DFT results

formula, symmetry, case, functional, remark, ionization energy [eV]
ordered InTe0.5Se0.5, "Cm, No. 8", "2D form, number of layers: 1", PBE+D3(BJ), doubtful, 5.60
MgCd2ZnS2O2, Amm2, "(110) surface, 8.7 Å film", DFT (PBEsol), -, 5.59
(0 0 1) red zinc diphosphide surface, -, 13.8 Å thick layer, DFT (PBEsol), -, 5.03
(11-20) hexagonal-diamond germanium surface, -, 10.0 Å film with H-terminated surfaces, rSCAN, -, 4.70
BiSbTe3, "R3m, No. 160", "2D form, 2-layer slab", PBE+D3(BJ), doubtful, 4.85
(0 1 0) GeSi4Sn surface, "Imm2, No. 44", 6.1 Å film with H-terminated surfaces, HSE06 hybrid DFT, -, 5.01
LaYO3, P3m1, "(11-20) surface, 5.7 Å film", HSE06@PBE, -, 5.01
(0 1 0) AlIn2PSb2 surface, "Imm2, No. 44", 11.0 Å thick layer, DFT (PBEsol), -, 4.53